| Compound | Space group | System | Theory | Density of states within about 0.4 eV of the Fermi level [states/eV per atom] |
|---|---|---|---|---|
| Hf2Ta2NbC5 | I4/mmm | neutral Nb vacancy, supercell of 50 atoms | MS-PBEl | 0.225 |
| Pd5Al3 | Pbam | Pd-site Cd (next to 6 Al and 7 Pd), 1 in every 20 substituted | HSE06 | 0.280 |
| TaMo15 | Pm-3m | neutral H interstitial, 32-atom cell | r²SCAN | 0.560 |
| alpha-chromium | - | - | HSE06 | 0.433 |